DFT results

rutile titania in #136, Ru_Ti, total magnetic moment 1 μB for q = -1 and 0 μB for q = -2
functional: HISS
remark: depends on the cell's size; the host also self-traps holes; such values missed their lab check
luminescence band width at 0 K for capture of a hole by the defect with charge -2: 0.52 eV

cubic boron arsenide in #216, As_B, total magnetic moment 0 μB for q = +2 and 1 μB for q = +1
functional: r2SCAN
remark: such values missed their lab check
emission FWHM at 0 K for electron capture in charge state +2: 0.11 eV
luminescence band width at 0 K for capture of a hole by the defect with charge +1: 0.11 eV

zinc-blende SiGe in F-43m, P on Si's site next to a vacancy of Si, an ordered alloy, net spin 0 μB at charge +1 and 1 μB at charge 0
functional: DD-r²SCAN
remark: the same atoms are lower as another defect; the spin is unsure; a lower electronic state was found; such values missed their lab check
emission FWHM at 0 K for electron capture in charge state +1: 0.06 eV

4H-silicon carbide, Al_Si–Vac_Si center, hk configuration on the Si sublattice, M = 1 μB (q = 0) and 2 μB (q = -1), metastable geometry in the 0 charge state
functional: HISS
remark: the same atoms are lower as another defect; may be a broken-symmetry spin state; the spin is unsure; the pair isn't bound at some charges; such values missed their lab check
emission FWHM at 0 K for electron capture in charge state 0: 0.40 eV